First-principles data

When zinc substituting for palladium (ZnPd) (site 1 of 3) in CuGa3Pd4Sr2 (P-4m2) (12.5% Zn) is calculated with r²SCAN, the a-axis length is 4.400 Å, the unit cell dimension c is 10.17 Å, the doped-site bond distance d_avg, averaged over the 4 nearest neighbours is 2.550 Å and the lattice volume change on a per-atom basis is 0.626 %.
When Ga substituting for Si (site 6 of 9) in Ge5Si9C2 (Cm) (1 in 27) is calculated with r²SCAN, the a-axis length is 6.475 Å, the cell length b is 3.740 Å, the unit cell dimension c is 24.68 Å, the doped-site bond distance d_avg, averaged over the 4 nearest neighbours is 2.347 Å and the lattice volume change on a per-atom basis is 0.206 %.
We ran r²SCAN on Al3B4N7 (R3m) and found that its a-axis length is 2.810 Å and its unit cell dimension c is 48.25 Å.
When In substituting for Pd (site 2 of 4) in NbPd9Al2 (P4/mmm) (1 in 36) is calculated with r²SCAN, the a-axis length is 3.902 Å, the unit cell dimension c is 11.73 Å, the doped-site bond distance d_avg, averaged over the 12 nearest neighbours is 2.801 Å and the lattice volume change on a per-atom basis is 0.720 %.
We ran r²SCAN on strontium substituting for magnesium (SrMg) (2-fold site) in magnesium heptaboride (C2/m) (1 in 8) and found that its a-axis length is 10.11 Å, its cell length b is 10.54 Å, its unit cell dimension c is 5.949 Å, its doped-site bond distance d_avg, averaged over the 2 nearest neighbours is 2.544 Å and its lattice volume change on a per-atom basis is 1.727 %.
When InMnPd6 (P4/mmm) is calculated with r²SCAN, the a-axis length is 3.944 Å and the unit cell dimension c is 7.920 Å.
We ran r²SCAN on bismuth substituting for tellurium (BiTe) (site 1 of 5) in CdHg7S3Te5 (P1) (1 in 10) and found that its a-axis length is 4.444 Å, its cell length b is 7.763 Å, its unit cell dimension c is 15.59 Å, its doped-site bond distance d_avg, averaged over the 4 nearest neighbours is 2.815 Å and its lattice volume change on a per-atom basis is 0.327 %.
When iron substituting for cobalt (FeCo) in CoGa2 (Fddd) (1 in 12) is calculated with r²SCAN, the a-axis length is 4.759 Å, the cell length b is 8.748 Å, the unit cell dimension c is 16.26 Å, the doped-site bond distance d_avg, averaged over the 10 nearest neighbours is 2.508 Å and the lattice volume change on a per-atom basis is 0.459 %.
We ran HSE06 on Ga3N5Sr3 (P-1) and found that its a-axis length is 5.925 Å, its cell length b is 7.195 Å and its unit cell dimension c is 8.675 Å.
When tin substituting for gallium (SnGa) in Ga3HfZn3 (R-3m) (1 in 12) is calculated with r²SCAN, the a-axis length is 5.537 Å, the unit cell dimension c is 14.21 Å, the doped-site bond distance d_avg, averaged over the 10 nearest neighbours is 2.875 Å and the lattice volume change on a per-atom basis is 1.399 %.
When a two-dimensional structure of PtS2Se2Sn is calculated with HSE06, the a-axis length is 3.677 Å, the cell length b is 6.342 Å and the distance between the outermost atomic planes is 2.878 Å.
When CoPtZn2 (P4/mmm) is calculated with r²SCAN, the a-axis length is 3.836 Å and the unit cell dimension c is 3.621 Å.